{"compound": "orthorhombic Rh3Te2", "space_group": "Cmcm", "system": "(1 0 0) surface plane, 3.7 Å film", "method": "PBEsol", "density of states N(E) averaged over approximately EF ± 0.2 eV [states/eV per atom]": 0.763}
{"compound": "TaNb3N4", "space_group": "Imm2", "system": "(100) surface, 5.9 Å film", "method": "PBEsol", "density of states N(E) averaged over approximately EF ± 0.2 eV [states/eV per atom]": 0.674}
{"compound": "niobium carbide", "system": "thin (001)-oriented layer, about 11 Å thick, with Mo for the outermost Nb", "method": "r2SCAN", "density of states N(E) averaged over approximately EF ± 0.2 eV [states/eV per atom]": 0.482}
{"compound": "tetragonal Cr2BaAs2", "space_group": "I4/mmm", "system": "(1 0 1) surface plane, 11.5 Å film", "method": "LDA", "remark": "not the ground state", "density of states N(E) averaged over approximately EF ± 0.2 eV [states/eV per atom]": 0.751, "electron spin polarization in an energy window around EF [%]": -15.14, "max. atomic spin moment ms [μB]": 3.317}
{"compound": "MnP-type PtGe", "space_group": "Pnma", "system": "(100) surface, 11.5 Å film", "method": "PBEsol", "density of states N(E) averaged over approximately EF ± 0.2 eV [states/eV per atom]": 0.326}
{"compound": "Si3CGe2", "space_group": "P3m1", "system": "(11-20) surface, 9.1 Å film", "method": "PBEsol", "density of states N(E) averaged over approximately EF ± 0.2 eV [states/eV per atom]": 0.166}
{"compound": "HfZrTiN3", "space_group": "Imm2", "system": "(010) surface, 8.9 Å film", "method": "PBE", "density of states N(E) averaged over approximately EF ± 0.2 eV [states/eV per atom]": 0.448}
{"compound": "hexagonal MoVN2", "space_group": "P-6m2", "system": "(11-20) surface plane, 8.5 Å film", "method": "PBE", "density of states N(E) averaged over approximately EF ± 0.2 eV [states/eV per atom]": 0.471}
{"compound": "cubic PbBaSO6", "space_group": "F-43m", "system": "(1 1 0) surface plane, 8.8 Å film", "method": "r2SCAN", "remark": "doubtful: the cell's symmetry or starting geometry may have kept it from a lower structure", "density of states N(E) averaged over approximately EF ± 0.2 eV [states/eV per atom]": 1.280}
{"compound": "trigonal TiSSe", "space_group": "P3m1", "method": "PBE+D3(BJ)", "density of states N(E) averaged over approximately EF ± 0.2 eV [states/eV per atom]": 0.249, "mean Fermi speed [10⁵ m/s]": 3.658}
{"compound": "tetragonal Al4W", "space_group": "I4/m", "method": "WC", "density of states N(E) averaged over approximately EF ± 0.2 eV [states/eV per atom]": 0.518}
{"compound": "antifluorite diberyllium boride", "system": "(1 1 1) surface plane, 10.6 Å film", "method": "PBEsol", "density of states N(E) averaged over approximately EF ± 0.2 eV [states/eV per atom]": 0.306}
{"compound": "dhcp Pd", "space_group": "P63/mmc", "system": "(0001) surface, 4.5 Å film", "method": "PBE", "density of states N(E) averaged over approximately EF ± 0.2 eV [states/eV per atom]": 2.424}
{"compound": "trigonal CuAl2", "space_group": "P-3m1", "system": "(0001) surface plane, 6.2 Å film", "method": "PBEsol", "remark": "doubtful", "density of states N(E) averaged over approximately EF ± 0.2 eV [states/eV per atom]": 0.405}
{"compound": "bcc molybdenum", "system": "(0 0 1) surface plane, 6.3 Å film", "method": "RPBE", "density of states N(E) averaged over approximately EF ± 0.2 eV [states/eV per atom]": 1.214}
{"compound": "cubic ZnAl3", "space_group": "Pm-3m", "system": "(1 1 1) surface plane, 9.3 Å film", "method": "PBEsol", "remark": "doubtful", "density of states N(E) averaged over approximately EF ± 0.2 eV [states/eV per atom]": 0.399}